Relaxed structures from a DFT study of O on C's site at the C core of the Lomer edge dislocation in SiC (F-43m)

They can include metastable forms and reference structures, such as a clean host or a free molecule. Learned potentials proposed many of the starting structures, and made any amorphous part.

The defect in the dipole's cell (C279OSi280), relaxed in r2SCAN:
560
Lattice="15.3561 -15.482 -1.5404 15.3562 15.482 1.5401 0 0 12.3218" pbc="T T T"
Si 15.338 -13.809 0
C 16.982 -12.721 0
C 13.937 -12.644 0
Si 15.749 -9.396 0
Si 18.827 -9.442 -0.001
Si 12.738 -9.321 0
Si 9.728 -9.213 0
C 20.425 -8.357 -0.001
C 14.274 -8.268 0
C 17.31 -8.307 -0.001
C 8.187 -8.202 0
C 11.268 -8.213 0
Si 6.651 -5.165 0
Si 9.724 -5.165 0
Si 12.728 -5.076 0
Si 15.719 -4.993 -0.001
Si 18.799 -4.957 -0.003
Si 21.934 -4.897 -0.004
Si 25.081 -4.852 0.011
C 8.188 -4.179 0
C 5.183 -4.061 0
C 11.192 -4.061 0
C 14.153 -3.909 0
C 17.195 -3.865 0
C 20.303 -3.804 -0.003
C 23.469 -3.74 -0.014
C 26.744 -3.734 0.025
Si 7.043 -1.039 0
Si 9.339 -1.039 0
Si 4.192 -0.674 0
Si 12.192 -0.675 0
Si 1.154 -0.575 -0.002
Si 15.237 -0.582 0
Si 18.333 -0.518 0.002
Si 28.79 -0.494 -0.008
Si 21.515 -0.381 0.01
C 15.097 -14.894 1.542
Si 14.085 -11.557 1.543
Si 17.132 -11.628 1.541
C 18.762 -10.561 1.541
C 15.67 -10.488 1.541
C 12.681 -10.376 1.541
Si 8.187 -7.189 1.541
Si 11.269 -7.191 1.541
Si 14.282 -7.199 1.541
Si 17.317 -7.196 1.54
Si 20.424 -7.208 1.54
Si 23.53 -7.2 1.54
C 6.642 -6.181 1.541
C 9.732 -6.181 1.54
C 12.772 -6.123 1.541
C 15.778 -6.086 1.54
C 18.852 -6.081 1.54
C 21.966 -6.047 1.54
Si 8.19 -3.176 1.54
Si 5.26 -3.018 1.541
Si 11.12 -3.018 1.54
Si 14.024 -2.823 1.54
Si 17.056 -2.762 1.54
Si 20.168 -2.683 1.54
Si 23.302 -2.562 1.538
Si 27.01 -2.633 1.541
C 6.777 -2.048 1.54
C 9.602 -2.049 1.54
C 3.947 -1.756 1.54
C 12.434 -1.757 1.54
C 15.437 -1.669 1.54
C 18.497 -1.613 1.54
C 28.627 -1.59 1.54
C 21.596 -1.495 1.541
O 25.94 -1.173 1.541
Si 6.245 1.439 1.54
Si 10.138 1.439 1.54
Si 3.064 1.603 1.54
Si 13.321 1.601 1.54
Si 16.408 1.663 1.54
Si 19.431 1.752 1.54
Si 27.684 1.779 1.54
Si 22.262 2.064 1.54
Si 24.843 2.096 1.54
C 8.188 2.413 1.54
C 4.788 2.658 1.54
C 11.591 2.661 1.54
C 14.756 2.762 1.54
C 17.81 2.829 1.54
C 20.706 3.033 1.54
C 26.399 3.047 1.54
C 23.544 3.313 1.54
Si 6.62 5.951 1.54
Si 9.749 5.955 1.54
Si 12.898 6.048 1.541
Si 15.981 6.087 1.541
Si 18.994 6.156 1.54
Si 22.002 6.267 1.54
C 8.184 7.117 1.54
C 11.295 7.142 1.542
C 14.415 7.184 1.541
C 17.456 7.215 1.54
C 20.462 7.268 1.54
Si 19.003 10.407 1.54
Si 16.009 10.492 1.539
C 14.532 11.63 1.542
C 17.576 11.576 1.541
Si 12.914 10.552 1.55
Si 15.334 -13.811 3.085
C 16.98 -12.721 3.082
C 13.934 -12.644 3.085
Si 15.748 -9.396 3.082
Si 18.827 -9.443 3.082
Si 12.737 -9.321 3.082
Si 9.727 -9.214 3.081
C 20.425 -8.357 3.082
C 14.274 -8.268 3.081
C 17.31 -8.307 3.082
C 8.187 -8.202 3.081
C 11.268 -8.213 3.081
Si 6.651 -5.165 3.081
Si 9.724 -5.165 3.081
Si 12.728 -5.076 3.081
Si 15.719 -4.993 3.081
Si 18.799 -4.957 3.084
Si 21.934 -4.896 3.085
Si 25.082 -4.852 3.069
C 8.188 -4.179 3.081
C 5.183 -4.061 3.081
C 11.192 -4.061 3.081
C 14.153 -3.909 3.081
C 17.195 -3.864 3.081
C 20.303 -3.804 3.083
C 23.469 -3.738 3.094
C 26.745 -3.734 3.056
Si 7.043 -1.039 3.081
Si 9.339 -1.039 3.081
Si 4.192 -0.674 3.081
Si 12.192 -0.675 3.081
Si 1.154 -0.575 3.083
Si 15.237 -0.582 3.081
Si 18.333 -0.518 3.078
Si 28.791 -0.494 3.089
Si 21.515 -0.381 3.071
Si 25.662 -0.289 3.112
C 5.906 0.38 3.081
C 10.475 0.38 3.081
C 2.815 0.52 3.081
C 13.568 0.519 3.081
C 16.65 0.579 3.081
C 19.745 0.67 3.081
C 27.38 0.701 3.095
C 22.736 1.034 3.069
C 24.387 1.041 3.052
Si 8.188 3.583 3.081
Si 4.912 3.765 3.081
Si 11.463 3.767 3.081
Si 14.602 3.854 3.081
Si 17.654 3.916 3.081
Si 20.61 4.088 3.079
Si 26.484 4.1 3.082
Si 23.544 4.28 3.079
C 6.597 4.787 3.081
C 9.777 4.791 3.081
C 12.966 4.929 3.081
C 16.064 4.995 3.081
C 19.056 5.1 3.08
C 22.014 5.26 3.08
C 25.074 5.262 3.08
Si 11.286 8.293 3.081
Si 14.405 8.295 3.081
Si 17.447 8.283 3.081
Si 20.461 8.29 3.081
C 12.862 9.421 3.081
C 15.947 9.401 3.081
C 18.957 9.36 3.081
C 9.733 9.463 3.081
Si 14.701 12.729 3.081
Si 17.717 12.661 3.081
C 16.307 13.821 3.081
C 15.079 -14.902 4.621
Si 14.082 -11.559 4.624
Si 17.13 -11.628 4.622
C 18.761 -10.561 4.622
C 15.668 -10.488 4.623
C 12.678 -10.378 4.622
Si 8.187 -7.189 4.622
Si 11.269 -7.192 4.622
Si 14.283 -7.199 4.622
Si 17.319 -7.196 4.623
Si 20.424 -7.212 4.626
Si 23.532 -7.2 4.619
C 6.641 -6.181 4.621
C 9.732 -6.181 4.621
C 12.772 -6.123 4.622
C 15.78 -6.086 4.622
C 18.854 -6.082 4.624
C 21.965 -6.052 4.628
Si 8.189 -3.175 4.621
Si 5.256 -3.018 4.621
Si 11.123 -3.018 4.621
Si 14.035 -2.823 4.621
Si 17.086 -2.762 4.62
Si 20.238 -2.676 4.616
Si 26.852 -2.654 4.62
Si 23.52 -2.55 4.584
C 6.774 -2.048 4.621
C 9.604 -2.049 4.621
C 3.938 -1.757 4.621
C 12.441 -1.758 4.621
C 15.456 -1.67 4.62
C 18.546 -1.613 4.62
C 28.552 -1.6 4.618
C 21.756 -1.487 4.613
C 25.351 -1.471 4.567
Si 6.243 1.439 4.621
Si 10.138 1.439 4.621
Si 3.061 1.603 4.622
Si 13.322 1.601 4.621
Si 16.41 1.663 4.621
Si 19.431 1.752 4.62
Si 27.679 1.777 4.634
Si 22.259 2.062 4.613
Si 24.844 2.074 4.619
C 8.188 2.413 4.621
C 4.787 2.658 4.621
C 11.591 2.66 4.621
C 14.757 2.761 4.621
C 17.811 2.829 4.621
C 20.706 3.032 4.617
C 26.394 3.044 4.621
C 23.548 3.302 4.612
Si 6.62 5.95 4.621
Si 9.749 5.955 4.621
Si 12.898 6.048 4.62
Si 15.981 6.087 4.621
Si 18.995 6.156 4.62
Si 22.003 6.266 4.621
C 8.184 7.117 4.621
C 11.295 7.142 4.62
C 14.415 7.184 4.62
C 17.456 7.215 4.621
C 20.462 7.268 4.621
Si 19.003 10.406 4.621
Si 16.009 10.492 4.622
Si 12.914 10.552 4.611
C 14.532 11.63 4.619
C 17.577 11.576 4.621
Si 15.324 -13.816 6.161
C 13.922 -12.651 6.161
C 16.974 -12.724 6.161
Si 15.749 -9.396 6.162
Si 18.827 -9.444 6.163
Si 12.736 -9.322 6.161
Si 9.726 -9.216 6.161
C 20.424 -8.359 6.165
C 14.274 -8.268 6.162
C 17.311 -8.307 6.162
C 8.186 -8.203 6.161
C 11.266 -8.214 6.161
Si 6.651 -5.165 6.161
Si 9.725 -5.164 6.161
Si 12.732 -5.074 6.161
Si 15.727 -4.991 6.161
Si 18.814 -4.952 6.16
Si 21.957 -4.881 6.157
Si 25.114 -4.866 6.155
C 8.188 -4.178 6.161
C 5.181 -4.06 6.161
C 11.194 -4.061 6.161
C 14.159 -3.908 6.161
C 17.208 -3.862 6.161
C 20.33 -3.794 6.161
C 26.752 -3.779 6.156
C 23.54 -3.681 6.154
Si 7.041 -1.039 6.161
Si 9.339 -1.039 6.161
Si 4.185 -0.675 6.161
Si 12.196 -0.676 6.161
Si 1.138 -0.579 6.162
Si 15.245 -0.583 6.161
Si 18.348 -0.519 6.16
Si 28.749 -0.51 6.163
Si 21.544 -0.376 6.157
Si 25.551 -0.363 6.151
C 5.903 0.379 6.161
C 10.476 0.379 6.161
C 2.807 0.518 6.161
C 13.572 0.517 6.161
C 16.658 0.577 6.161
C 19.756 0.668 6.16
C 27.34 0.677 6.16
C 22.727 1.055 6.159
C 24.365 1.058 6.156
Si 8.188 3.583 6.161
Si 4.912 3.765 6.162
Si 11.464 3.767 6.161
Si 14.603 3.854 6.161
Si 17.654 3.915 6.161
Si 20.61 4.087 6.159
Si 26.48 4.096 6.162
Si 23.545 4.271 6.158
C 6.597 4.787 6.162
C 9.777 4.791 6.161
C 12.967 4.929 6.161
C 16.064 4.995 6.161
C 19.056 5.1 6.16
C 22.016 5.256 6.159
C 25.072 5.259 6.16
Si 11.287 8.294 6.157
Si 14.404 8.298 6.158
Si 17.447 8.283 6.161
Si 20.461 8.289 6.162
C 12.859 9.426 6.154
C 15.947 9.401 6.161
C 18.957 9.36 6.162
C 9.737 9.467 6.154
Si 14.653 12.728 6.162
Si 17.701 12.661 6.161
C 16.281 13.817 6.16
C 15.079 -14.902 7.701
Si 14.082 -11.559 7.698
Si 17.129 -11.63 7.7
C 18.759 -10.564 7.701
C 15.668 -10.489 7.7
C 12.678 -10.378 7.701
Si 8.187 -7.189 7.701
Si 11.27 -7.191 7.701
Si 14.285 -7.198 7.701
Si 17.322 -7.194 7.701
Si 20.431 -7.205 7.701
Si 23.54 -7.199 7.701
C 6.641 -6.181 7.701
C 9.732 -6.181 7.701
C 12.774 -6.122 7.701
C 15.783 -6.085 7.701
C 18.862 -6.077 7.701
C 21.984 -6.033 7.701
Si 8.189 -3.175 7.701
Si 5.254 -3.017 7.701
Si 11.124 -3.018 7.701
Si 14.037 -2.823 7.701
Si 17.09 -2.761 7.701
Si 20.249 -2.672 7.701
Si 26.838 -2.661 7.701
Si 23.532 -2.54 7.701
C 6.773 -2.048 7.701
C 9.604 -2.049 7.701
C 3.935 -1.758 7.701
C 12.443 -1.758 7.701
C 15.459 -1.671 7.701
C 18.552 -1.614 7.701
C 28.538 -1.606 7.701
C 21.764 -1.485 7.701
C 25.322 -1.48 7.701
Si 6.241 1.438 7.701
Si 10.139 1.439 7.701
Si 3.056 1.601 7.701
Si 13.323 1.601 7.701
Si 16.412 1.662 7.701
Si 19.435 1.751 7.701
Si 27.658 1.76 7.701
Si 22.254 2.071 7.701
Si 24.836 2.075 7.701
C 8.188 2.413 7.701
C 4.784 2.657 7.701
C 11.592 2.66 7.701
C 14.758 2.761 7.701
C 17.812 2.828 7.701
C 20.702 3.037 7.701
C 26.388 3.042 7.701
C 23.545 3.308 7.701
Si 6.621 5.95 7.702
Si 9.75 5.955 7.701
Si 12.898 6.049 7.7
Si 15.981 6.088 7.701
Si 18.995 6.155 7.701
Si 22.004 6.262 7.701
C 8.186 7.118 7.701
C 11.296 7.143 7.699
C 14.414 7.186 7.7
C 17.457 7.214 7.701
C 20.464 7.266 7.701
Si 19 10.408 7.701
Si 12.913 10.544 7.7
Si 16.005 10.494 7.701
C 14.524 11.627 7.701
C 17.573 11.576 7.701
Si 15.334 -13.811 9.237
C 16.979 -12.722 9.241
C 13.934 -12.644 9.237
Si 15.749 -9.396 9.24
Si 18.827 -9.444 9.239
Si 12.738 -9.321 9.24
Si 9.728 -9.214 9.241
C 20.424 -8.359 9.237
C 14.275 -8.268 9.241
C 17.311 -8.307 9.24
C 8.187 -8.202 9.241
C 11.268 -8.213 9.241
Si 6.651 -5.165 9.241
Si 9.725 -5.165 9.241
Si 12.732 -5.075 9.241
Si 15.727 -4.991 9.241
Si 18.814 -4.952 9.242
Si 21.957 -4.881 9.245
Si 25.114 -4.866 9.247
C 8.188 -4.178 9.241
C 5.181 -4.061 9.241
C 11.195 -4.061 9.241
C 14.159 -3.908 9.241
C 17.208 -3.862 9.241
C 20.33 -3.794 9.242
C 26.752 -3.779 9.246
C 23.54 -3.682 9.248
Si 7.041 -1.039 9.241
Si 9.339 -1.039 9.242
Si 4.185 -0.675 9.241
Si 12.196 -0.676 9.242
Si 1.137 -0.579 9.241
Si 15.245 -0.583 9.242
Si 18.348 -0.519 9.242
Si 28.749 -0.51 9.24
Si 21.544 -0.376 9.245
C 5.903 0.379 9.242
C 10.476 0.379 9.242
C 2.807 0.518 9.242
C 13.572 0.517 9.241
C 16.658 0.576 9.241
C 19.756 0.668 9.242
C 27.34 0.677 9.243
C 22.727 1.055 9.244
C 24.365 1.058 9.246
Si 8.188 3.583 9.241
Si 4.911 3.764 9.241
Si 11.464 3.768 9.241
Si 14.602 3.855 9.241
Si 17.653 3.916 9.241
Si 20.61 4.087 9.244
Si 26.48 4.096 9.24
Si 23.545 4.271 9.245
C 6.598 4.786 9.241
C 9.778 4.791 9.241
C 12.967 4.93 9.241
C 16.063 4.996 9.241
C 19.056 5.1 9.243
C 22.016 5.255 9.244
C 25.072 5.259 9.243
Si 11.291 8.291 9.241
Si 14.405 8.296 9.241
Si 17.446 8.284 9.241
Si 20.461 8.289 9.241
C 12.864 9.418 9.242
C 15.947 9.401 9.241
C 18.957 9.36 9.241
C 9.74 9.461 9.241
Si 14.644 12.727 9.242
Si 17.697 12.661 9.241
C 16.275 13.815 9.241
Si 25.551 -0.363 9.252
C 15.097 -14.895 10.78
Si 14.085 -11.557 10.779
Si 17.132 -11.628 10.781
C 18.762 -10.561 10.781
C 15.67 -10.488 10.781
C 12.681 -10.376 10.781
Si 8.187 -7.188 10.781
Si 11.27 -7.191 10.781
Si 14.283 -7.199 10.781
Si 17.319 -7.196 10.78
Si 20.424 -7.212 10.775
Si 23.532 -7.2 10.783
C 6.641 -6.181 10.781
C 9.732 -6.181 10.781
C 12.773 -6.123 10.781
C 15.78 -6.086 10.781
C 18.854 -6.082 10.779
C 21.964 -6.053 10.774
Si 8.189 -3.175 10.782
Si 5.256 -3.018 10.782
Si 11.123 -3.018 10.782
Si 14.035 -2.823 10.782
Si 17.086 -2.762 10.783
Si 20.238 -2.676 10.786
Si 26.852 -2.654 10.782
Si 23.52 -2.55 10.818
C 6.774 -2.048 10.782
C 9.604 -2.049 10.782
C 3.938 -1.757 10.782
C 12.441 -1.758 10.782
C 15.456 -1.67 10.782
C 18.546 -1.613 10.783
C 28.552 -1.6 10.784
C 21.756 -1.487 10.789
C 25.35 -1.472 10.836
Si 6.243 1.439 10.781
Si 10.139 1.439 10.782
Si 3.061 1.602 10.781
Si 13.322 1.601 10.781
Si 16.41 1.663 10.781
Si 19.431 1.752 10.783
Si 27.679 1.777 10.768
Si 22.259 2.062 10.79
Si 24.844 2.074 10.783
C 8.188 2.413 10.781
C 4.787 2.658 10.781
C 11.591 2.661 10.782
C 14.756 2.762 10.781
C 17.81 2.829 10.781
C 20.706 3.032 10.786
C 26.394 3.043 10.782
C 23.548 3.302 10.791
Si 6.621 5.95 10.781
Si 9.75 5.955 10.782
Si 12.898 6.049 10.783
Si 15.98 6.088 10.782
Si 18.994 6.156 10.782
Si 22.002 6.266 10.782
C 8.186 7.118 10.781
C 11.296 7.143 10.784
C 14.414 7.186 10.783
C 17.456 7.215 10.782
C 20.462 7.268 10.781
Si 19 10.407 10.781
Si 12.913 10.544 10.783
Si 16.005 10.494 10.782
C 14.523 11.627 10.782
C 17.573 11.576 10.782
Si 25.66 -0.289 12.291
C 5.906 0.38 12.322
C 10.475 0.38 12.322
C 2.815 0.52 12.322
C 13.568 0.519 12.322
C 16.65 0.579 12.321
C 19.744 0.67 12.321
C 27.379 0.7 12.308
C 22.736 1.034 12.333
Si 8.188 3.583 12.322
Si 4.913 3.765 12.321
Si 11.464 3.767 12.322
Si 14.602 3.855 12.322
Si 17.653 3.916 12.322
Si 20.61 4.088 12.323
Si 26.484 4.1 12.32
Si 23.544 4.279 12.323
C 6.598 4.787 12.321
C 9.777 4.791 12.322
C 12.966 4.929 12.322
C 16.064 4.995 12.322
C 19.056 5.1 12.322
C 22.014 5.26 12.322
C 25.074 5.262 12.322
Si 11.287 8.294 12.326
Si 14.403 8.298 12.325
Si 17.446 8.283 12.322
Si 20.46 8.29 12.321
C 12.859 9.426 12.329
C 15.947 9.401 12.322
C 18.956 9.36 12.322
C 9.737 9.466 12.329
Si 14.653 12.728 12.321
Si 17.701 12.661 12.322
C 16.281 13.817 12.323
C 24.386 1.041 12.35
